The O atom (of those within 4 Å) whose 1s level changes most at an O vacancy (charge 0) in amorphous indium-zinc oxide (1:1 In:Zn) was studied in HSE06 ΔSCF on r2SCAN geometries (remark: not checked against measurements; a learned potential made the glass; some sites may ionize in a larger cell; some sites aren't minima in HSE06; some sites include a lasting rearrangement of the glass), where its average O 1s chemical shift from the mean oxygen binding energy in the defect-free film (15 sites) equals -0.03 eV, its O 1s core-level binding energy shift relative to the O average in the defect-free film (minimum over 15 sites) equals -0.54 eV, its O 1s core-level binding energy shift relative to the O average in the defect-free film (maximum over 15 sites) equals 0.70 eV, its site-to-site variation (1σ) in the O 1s core-level shift across 15 sites equals 0.34 eV, its average O 1s binding energy of the 5 sites bonded to 2 In and 2 Zn minus the average for O in the defect-free film equals -0.01 eV and its average O 1s binding energy of the 5 sites bonded to 1 In and 3 Zn minus the average for O in the defect-free film equals 0.16 eV.
Within LAK ΔSCF on r2SCAN geometries, the O atom (of those within 4 Å) whose 1s level changes most at an O vacancy holding one H (charge -1; with two electrons trapped on metals) in amorphous gallium-zinc oxide (5:1 Ga:Zn) (remark: not checked against measurements; a learned potential made the glass; without the cell's charged background, about 0.2 eV higher per unit of positive charge; most sites are probably less stable than at charge +1) is found to have an average O 1s chemical shift from the mean oxygen binding energy in the defect-free film (6 sites) of -0.47 eV, an O 1s core-level binding energy shift relative to the O average in the defect-free film (minimum over 6 sites) of -1.19 eV and an O 1s core-level binding energy shift relative to the O average in the defect-free film (maximum over 6 sites) of 0.25 eV.
An O atom (neighbours Ga at 1.93 Å (which has 4 O), Ga at 1.96 Å (4 O), Ga at 1.97 Å (4 O), Ga at 2.13 Å (5 O); 2.21 Å from the defect) at an O vacancy (charge +2; the missing O was bonded to 2 Ga and 1 Zn; nearest metals Ga at 1.8 Å, Zn at 2.0 Å, Ga at 2.1 Å, Ga at 3.3 Å and Ga at 3.7 Å) in InGaZnO₄ (amorphous, low density, 5.53 g/cm³) was studied in HSE06 ΔSCF on r2SCAN geometries (remark: not checked against measurements; a learned potential made the glass; without the cell's charged background, about 0.2 eV higher per unit of positive charge), where its O 1s core-level binding energy shift relative to the O average in the defect-free film equals 1.58 eV.
Within HSE06 ΔSCF on r2SCAN geometries, N incorporated on the O sublattice in cuprite red copper oxide (charge -1, atom: O with 4 Cu at 1.83 to 1.87 Å, 3.7 Å from the defect) (remark: such values missed their lab check) is found to have an O 1s core-electron binding energy shift (ΔCEBE) relative to the pristine lattice of -0.59 eV.
Within HSE06 ΔSCF on r2SCAN geometries, Zn incorporated on the In sublattice in c-diindium trioxide (charge -1, on the In site with 6 O at 2.18 Å, atom: O with 3 In at 2.11 to 2.20 Å and 1 Zn at 2.17 Å, 2.2 Å from the defect) (remark: such values missed their lab check) is found to have an O 1s core-electron binding energy shift (ΔCEBE) relative to the pristine lattice of -0.70 eV.
An O atom (neighbours Ga at 1.80 Å (which has 4 O), Ga at 1.86 Å (4 O), Zn at 1.96 Å (4 O); 3.42 Å from the defect) at interstitial H (charge -1; as H on metal; nearest metals Zn at 1.7 Å, Zn at 1.8 Å, Ga at 2.2 Å, Zn at 2.9 Å and Zn at 3.1 Å) in amorphous In-Ga-Zn oxide (In:Ga:Zn = 1:1:2) was studied in LAK ΔSCF on r2SCAN geometries (remark: not checked against measurements; a learned potential made the glass; usually not the lowest form at this charge; includes a lasting rearrangement of the glass; without the cell's charged background, about 0.2 eV higher per unit of positive charge), where its O 1s core-level binding energy shift relative to the O average in the defect-free film equals 0.35 eV.
Within r2SCAN ΔSCF, a vacancy of Y next to interstitial H in cubic Y2O3 [Ia-3] (charge -2, on the Y site with 6 O at 2.25 to 2.33 Å, atom: O with 3 Y at 2.13 to 2.22 Å, 2.6 Å from the defect) (remark: such values missed their lab check) is found to have an O 1s core-electron binding energy shift (ΔCEBE) relative to the pristine lattice of -1.27 eV, an initial-state contribution to the O 1s core-level shift relative to the perfect crystal of -1.28 eV and a ΔEB(O 1s) due to final-state effects (vs. the pristine host) of 0.01 eV.
Within r2SCAN ΔSCF on HSE06 geometries, an O atom (bonded to 2 Si at 1.61 to 1.67 Å with an angle of 137°; 3.3 Å from the defect's centre; 0.4 Å into the amorphous SiO2 from the interface) at a Si dangling bond (backed by three Si, a centre of the Pb family) (charge -1; 0.6 Å into the Si from the interface) in a stack of SiO₂/Si(110) (remark: atoms' shifts narrowly missed their lab check; one small model of the interface) is found to have an O 1s core-level shift relative to the same atom in the defect-free structure of -0.56 eV.
An O atom (bonded to 2 Al at 1.73 to 1.82 Å with an angle of 134°; 2.7 Å into the amorphous Al2O3 from the interface) in a stack of Al₂O₃ on the cation-terminated (001) face of In₀.₅Ga₀.₅As was studied in PBEsol ΔSCF on HSE06 geometries (remark: atoms' shifts narrowly missed their lab check; one small model of the interface; the alloy is an ordered stand-in), where its ΔEB(O 1s) referenced to the average line position inside the a-Al₂O₃ layer equals -1.33 eV, its initial-state contribution to the O 1s core-level shift relative to the mean line inside the amorphous Al₂O₃ equals -0.81 eV and its screening contribution to the O 1s binding energy shift relative to the average in the amorphous Al₂O₃ interior equals -0.52 eV.
Within r2SCAN ΔSCF on HSE06 geometries, an O atom (bonded to 1 Al at 1.83 Å and 2 Hf at 2.06 to 2.12 Å; 1.6 Å from the defect's centre; 1.3 Å into the amorphous HfO2 from the interface) at an O vacancy (charge +2; 1.7 Å into the amorphous HfO2 from the interface) in a stack of amorphous HfO₂ on an amorphous Al₂O₃ substrate (remark: atoms' shifts narrowly missed their lab check; one small model of the interface; includes a wider rearrangement of the stack) is found to have a core-level shift (CLS) of O 1s from its mean binding energy inside the pristine (defect-free) amorphous HfO₂ of 0.92 eV.
Within HSE06 ΔSCF on r2SCAN+rVV10 geometries, an O atom (bonded to O and Si of the surface) of adsorbed atomic O on α-cristobalite SiO2(101) with 4.9 single silanols per nm² (coverage 0.61 per nm²) (remark: not checked against measurements; at best metastable, as a reacted form is lower; a bond of the surface opens; less sure, as electrons probably drifted into a level that the hole pulls down) is found to have an EB(O 1s) − EB(O 1s of O bonded to 2 H in gas-phase H₂O) of -0.90 eV.
An O atom (bonded to 3 Hf at 2.04 to 2.19 Å; 1.8 Å into the orthorhombic HfO2 from the interface) in a stack of orthorhombic-phase (100) HfO₂ on top of a-SiO₂ was studied in HSE06 ΔSCF (remark: atoms' shifts narrowly missed their lab check; one small model of the interface), where its ΔEB(O 1s) relative to the average in the orthorhombic HfO₂ interior equals -0.07 eV.